Simulation summary

Formula & Symmetry & Case & Method & Result \\
\hline
beta-Si$_3$N$_4$ & - & O$_\text{N}$-P$_\text{Si}$ complex, charge 0, Cs symmetry, atom: the defect's O, with 2 Si as neighbours & RPBE at r2SCAN's lattice & Einstein frequency along the stiffest axis (all other atoms fixed) 865 1/cm \\
wurtzite AlN & - & C$_\text{N}$-Ge$_\text{Al}$ complex, charge +1, Cs symmetry, atom: the defect's C, with 1 Ge and 3 Al as neighbours & r2SCAN meta-GGA & Einstein frequency along the stiffest axis (all other atoms fixed) 760 1/cm; Einstein-oscillator wavenumber ν̃_E for one atom vibrating along its second-stiffest axis in an otherwise rigid lattice 610 1/cm; single-atom vibrational frequency in the softest direction with all other atoms frozen 537 1/cm \\
diamond cubic Si & - & As$_\text{Si}$-C$_\text{i}$ complex, charge -1, Cs symmetry, atom: the defect's C, with 2 Si and 1 As as neighbours & r2SCAN meta-GGA & Einstein frequency along the stiffest axis (all other atoms fixed) 890 1/cm; Einstein-oscillator wavenumber ν̃_E for one atom vibrating along its second-stiffest axis in an otherwise rigid lattice 699 1/cm; single-atom vibrational frequency in the softest direction with all other atoms frozen 223 1/cm \\
4H-SiC & P63mc & Si on C's site next to vanadium (V, which isn't a vacancy) on Si's site, 4H polytype, charge +1, C3v symmetry, atom: the defect's Si, with 3 Si and 1 V as neighbours & RPBE at r2SCAN's lattice & Einstein frequency along the stiffest axis (all other atoms fixed) 459 1/cm \\
hafnon (HfSiO$_4$) & - & P$_\text{Si}$, charge -1, Cs symmetry, atom: the defect's P, with 3 O and 1 Si as neighbours & r2SCAN meta-GGA & Einstein frequency along the stiffest axis (all other atoms fixed) 729 1/cm; Einstein-oscillator wavenumber ν̃_E for one atom vibrating along its second-stiffest axis in an otherwise rigid lattice 584 1/cm; single-atom vibrational frequency in the softest direction with all other atoms frozen 565 1/cm \\
indium gallium zinc oxide InGaZnO$_4$ & P2/m & Mg$_\text{Zn}$, Ga and Zn ordered in rows, charge 0, Cs symmetry, atom: the defect's Mg, with 5 O as neighbours & PBEsol at r2SCAN's lattice & Einstein frequency along the stiffest axis (all other atoms fixed) 396 1/cm \\
monoclinic HfO$_2$ & - & N$_\text{O}$-Ti$_\text{Hf}$ complex, charge +2, at a 3-fold site of O, C1 symmetry, atom: the defect's N, with 1 O, 1 Ti and 1 Hf as neighbours & r2SCAN meta-GGA & Einstein frequency along the stiffest axis (all other atoms fixed) 759 1/cm; Einstein-oscillator wavenumber ν̃_E for one atom vibrating along its second-stiffest axis in an otherwise rigid lattice 563 1/cm; single-atom vibrational frequency in the softest direction with all other atoms frozen 370 1/cm \\
beta-Ga2O3 & C2/m & C on O's site next to interstitial H, charge +1, at a 3-fold site of O, C1 symmetry, atom: the defect's H, with 1 O as neighbours & r2SCAN meta-GGA & Einstein frequency along the stiffest axis (all other atoms fixed) 2252 1/cm; Einstein-oscillator wavenumber ν̃_E for one atom vibrating along its second-stiffest axis in an otherwise rigid lattice 1341 1/cm; single-atom vibrational frequency in the softest direction with all other atoms frozen 1298 1/cm \\